DFT results

Crystal; Symmetry; Case; Theory; Remark; Result
amorphous multicomponent oxide with In, Ga and Zn cations in a mole ratio of 4:2:3; -; "In atom (bonded to 5 O; 3.60 Å from the defect) at interstitial H (charge +1; as a hydroxyl; nearest metals Zn at 2.4 Å, Zn at 2.5 Å, Zn at 2.6 Å, In at 2.8 Å and In at 3.6 Å)"; r2SCAN; "such values missed their lab check, which had only other elements; a learned potential made the glass; includes a lasting rearrangement of the glass"; "¹¹⁵In nuclear quadrupole coupling constant (C_Q) -285 MHz; asymmetry ηQ of the quadrupole coupling tensor 0.28"
c-silicon; -; (Cᵢ + B(Si)) complex, charge 0, C2v symmetry, local vibrational mode: the highest of 4, mainly a stretch of C-B; HSE06 at r2SCAN's lattice; -; harmonic frequency calculated in the 64-atom host supercell with one k-point 1177 1/cm
silica; P3₁21; α-quartz phase, tensile loading in the [2-1-13] direction, remaining stresses relaxed to zero; r2SCAN; the indices depend on the axes' setting, which may be turned 180° about c from the usual one; "energy relative to the unstrained structure at 7.2% tensile strain 18.9 meV atom⁻¹; energy relative to the unstrained structure at 7.5% tensile strain 20.4 meV atom⁻¹; energy relative to the unstrained structure at 8.8% tensile strain 28.1 meV atom⁻¹; energy relative to the unstrained structure at 10% tensile strain 38.2 meV atom⁻¹; energy relative to the unstrained structure at 12.5% tensile strain 65.1 meV atom⁻¹; energy relative to the unstrained structure at 15% tensile strain 101.0 meV atom⁻¹"
Hf₀.₅Zr₀.₅O₂:Ga (Pca2₁, 6.25% cation-site substitution, 1.56% of O sites vacant for charge balance); -; (001) thin film, in-plane biaxial strain -1%, one Hf₁₅Zr₁₅Ga₂O₆₃ quasirandom supercell, homogeneous ferroelectric switching along the polar/spacer layer-exchange path; HSE06 on r2SCAN+rVV10 geometries; not checked against measurements; ferroelectric switching barrier 43.1 meV per formula unit
gallium nitride; P6₃mc; Si substituting for N at the I2 intrinsic stacking fault on (0001), charge state -1; r2SCAN; -; "dNN(Si), site closest to fault plane 2.189 Å; Si nearest-neighbour distance far from the fault plane 2.19 Å"
the reaction Ti(CH3)Cl3* → TiCl3* + CH3* on N/Ti-terminated TiN(100); -; -; optB88-vdW//rev-vdW-DF2; the same calculation in rev-vdW-DF2 missed its lab check; "intrinsic activation energy of the surface step, from the adsorbed reactant 1.50 eV; apparent activation barrier, referenced to the gas-phase reactant -2.09 eV"
gaseous CoF(NH2); -; name: amidofluorocobalt; CCSD(T)//ωB97X-D3(BJ); "not checked against measurements; spin-contaminated"; "vertical electron affinity 1.39 eV; AEA 1.45 eV; anion vertical detachment energy 1.61 eV"
rutile titanium dioxide; -; point defect Cu(Ti), charge -2, spin 1/2, about C2h symmetry, nucleus: O with 2 Ti at 1.85 to 1.94 Å and 1 Cu at 1.97 Å, 1.97 Å from the atom with the most spin, mean of 2 alike; r2SCAN on HSE06 geometries; -; "CQ(¹⁷O) 2.28 MHz; site spin magnetisation (Voronoi-cell integration) 0.087 electrons"
YAl3N4; Cm; Sb on Y's site, an ordered alloy; r2SCAN; -; "minimum Sb–N interatomic distance in charge state +2 1.94 Å; Δr(Sb) from the lattice site, q = +2 0.03 Å; minimum Sb–N interatomic distance in charge state +1 2.01 Å; Δr(Sb) from the lattice site, q = +1 0.24 Å; minimum Sb–N interatomic distance in charge state 0 2.08 Å; Δr(Sb) from the lattice site, q = 0 0.40 Å"
zinc-blende GeSi; F-43m; Fe on Ge's site, ordered model, neutral; r2SCAN; -; diagonal element of the isotropic on-site force-constant matrix of Fe 15.6 eV/Å²
a bilayer of α-In2Se3 (fourfold side up) on α-In2Se3 (fourfold side down) sliding from AbBcA BaCcB to AbBcA CbAaC stacking; -; at -4% biaxial strain, sites lettered from the bottom, anions in capitals; r2SCAN+rVV10; "not checked against measurements; a layer's own planes slip at some shifts, so it may keep its form only by symmetry; a change to the β form may be easier than sliding"; "barrier to relative in-plane translation of the layers 16.69 meV per unit cell; sliding barrier per area ΔE/A 1.289 meV/Å^2"
ThSi2-type BaGe2; I41/amd; r2SCAN structure; LAK; -; average carrier speed at the Fermi level 4.94 ×10⁵ m/s
yttrium-doped Al₀.₇₅Sc₀.₂₅N, rocksalt phase, doping level 4.17% of cation sites; -; zero pressure, one Al₃₄Sc₁₂Y₂N₄₈ SQS; r2SCAN+rVV10; this method missed its lab check; energy relative to the wurtzite-type (B4) structure 192.4 meV per formula unit
amorphous Si3N4 with 4.3 NH2 and 4.3 NH per nm²; -; "reaction Si(nBu)(OH)3 → C4H11O3Si* + H* (by O-H scission, opening one of the surface's Si-N bonds; Si(nBu)(OH)3 = butyltrihydroxysilane), 1.16 nm² cell"; HSE06-D3(BJ)//r2SCAN+rVV10; "r2SCAN+rVV10 missed its lab check on barriers; crowded by its periodic images; its edge-sharing tetrahedra may be unusually reactive; one patch of a glass that a learned potential made; the slab has a lower form"; "transition-state energy relative to the adsorbed state 1.03 eV; transition-state level, with the zero of energy at the separated reactants -0.51 eV"
gas-phase ion-pair formation e⁻ + HfCp(NMe2)3 → HfCp(NMe2)2⁺ + NMe2⁻ + e⁻; -; -; PBE0-D3(BJ)//ωB97X-D3(BJ); not checked against measurements; thermochemical onset at 0 K 8.55 eV
gas-phase reaction TiBr₄ + N₂H₄ → Ti(NH₂NH)Br₃ + HBr; -; -; transition-state theory with Eckart tunneling on CCSD(T)//ωB97X-D3(BJ); "the same calculation in ωB97M-V missed its lab check on rates; one step's saddle wasn't found in DFT; its basis overbinds saddles with such heavy atoms, so the barrier is probably too low"; "log₁₀ of the rate coefficient in cm³ molecule⁻¹ s⁻¹ at 100 °C in the high-pressure limit -13.5; log₁₀ of the rate coefficient in cm³ molecule⁻¹ s⁻¹ at 200 °C in the high-pressure limit -13.6; log₁₀ of the rate coefficient in cm³ molecule⁻¹ s⁻¹ at 300 °C in the high-pressure limit -13.6; log₁₀ of the rate coefficient in cm³ molecule⁻¹ s⁻¹ at 400 °C in the high-pressure limit -13.6"
amorphous multicomponent oxide with In, Ga and Zn cations in a mole ratio of 5:1:6; -; "In atom (bonded to 5 O and 1 H; to 5 O without the defect; 2.04 Å from the defect) at interstitial H (charge -1; as H on metal; nearest metals Zn at 1.6 Å, In at 2.0 Å, Zn at 3.0 Å, Ga at 3.1 Å and Zn at 3.2 Å)"; LAK on r2SCAN geometries; "such values missed their lab check, which had only other elements; a learned potential made the glass; usually not the lowest form at this charge"; ¹¹⁵In nuclear quadrupole coupling constant (C_Q) -86 MHz
gas-phase ion-pair formation e⁻ + HiPr-amd → CH3CHNHC(CH3)NCH(CH3)2⁺ + CH3⁻ + e⁻; -; parent molecule: N,N'-diisopropylacetamidine; ωB97M-V//ωB97X-D3(BJ); not checked against measurements; thermochemical onset at 0 K 8.91 eV
Ta in place of one Co atom 4.3 Å below the Co/Si-terminated CoSi(100) surface; -; -; BEEF-vdW on rescaled rev-vdW-DF2 geometries; "the same calculation in rev-vdW-DF2 missed its lab check on pure metals; the clean slab may be magnetic"; Ta-on-Co substitutional formation energy E_form with chemical potentials from the elemental solids (Co ferromagnetic) 2.56 eV
Sn_Se point defect in suspended monolayer InSe; -; -; rev-vdW-DF2; such values missed their lab check; "double donor level (2+/1+) above Ev -0.69 eV; double donor level (2+/1+) below Ec 2.15 eV; ε(+2/+1) − E_vac -6.85 eV; donor level (1+/0) above Ev 0.06 eV; donor level (1+/0) below Ec 1.41 eV; ε(+1/0) − E_vac -6.10 eV"
am-InGaZnO₄; -; "O atom (of a hydroxyl; neighbours Zn at 1.94 Å (which has 4 O), In at 2.09 Å (5 O); H at 0.972 Å; 0.97 Å from the defect) at interstitial H (charge +1; as a hydroxyl; nearest metals In at 2.6 Å, Ga at 2.7 Å, Zn at 2.7 Å, Zn at 2.8 Å and Ga at 3.0 Å)"; r2SCAN ΔSCF; "a learned potential made the glass; without the cell's charged background, about 0.2 eV higher per unit of positive charge"; O 1s binding energy relative to the average for oxygen in the defect-free film 1.06 eV
pristine Ru(0001); -; "W atom (in F5W; bonded to 5 F, and to Ru of the surface) of the adsorbed product of the step WF6 → WF5* + F*, areal coverage of 0.99 per square nanometer"; r2SCAN on r2SCAN+rVV10 geometries; the product may have lower forms; "Bader effective charge of tungsten in the ground state 2.38 e; Bader charge on core-ionised W, counting the hole's positive charge 2.01 e; adsorbate's uptake of Bader electrons in response to core ionisation (overstates the charge transfer) 1.19"
MoH2Cp2 adsorbed on Mo(110) precovered with 11.4 O per nm²; -; 1.75 nm² cell; rev-vdW-DF2; the layer has a lower arrangement that the search missed; "q_ads (Bader) -0.68 e; work-function difference between the surface with and without the adsorbate -1.01 eV; harmonic ν_max of the adsorbate 3208 1/cm"
BPSG with an atomic ratio B:P:Si = 3:2:14 (modeled as Si₂₈B₆P₄O₇₅); -; reaction B-O + NH3 → B-NH2 + H-O of one molecule with one B-O bond, one site selected for a low-lying product, d(B–O) = 1.36 Å, ∠B–O–Si = 149°, attacked B with 3 O neighbors, leaving O with 1 B and 1 Si; transition-state theory on r2SCAN+rVV10; "not checked against measurements; the glass is a bond-switching model; may be several orders of magnitude too high; no tunnelling or back reaction"; "log10(k/s⁻¹) at 25 °C, with the molecule already next to the bond -11.2; decadic logarithm of the rate in s⁻¹, normalised per bond, with the dissolved molecules in equilibrium with 1 bar of gas at 25 °C -11.2"